Computed values

- AgCd2GaTe4 (I-42m): r²SCAN lattice constant a 6.464 Å, lattice constant c 12.62 Å, density 5.751 g/cm³, mean distance to the nearest neighbour 2.711 Å
- HfZrB4 (Pmmm): PET-OMAD-S (machine-learned potential) volume 10 Å³/atom